Compound & System & Method & Remark & E_seg relative to a substitutional site in bulk CuAl2 (negative if bound) [eV] \\
\hline
θ-CuAl2 with Ni substituted on Al sites at the (112)[1-10] symmetric tilt grain boundary & Al substitutional site, 0.5 Å off the boundary plane, 1 solute/0.83 nm² & DFT-r2SCAN & not checked against measurements & -1.05 \\